Simulation summary

CrBO3 in R-3c was studied in r2SCAN+U, where its nearest neighbours (B–O) equals 1.38 Å and its nearest neighbours (Cr–O) equals 2.00 Å.
Within r2SCAN+rVV10, MgZnSe2 in Cm is found to have a nearest neighbours (Zn–Se) of 2.45 Å and a nearest neighbours (Mg–Se) of 2.55 Å.
Bi2Si3O9 in P63/m was studied in r²SCAN, where its nearest neighbours (Si–O) equals 1.61 Å and its nearest neighbours (Bi–O) equals 2.15 Å.
Within r2SCAN+rVV10, 4Hc-tantalum diselenide is found to have a nearest neighbours (Ta–Se) of 2.60 Å.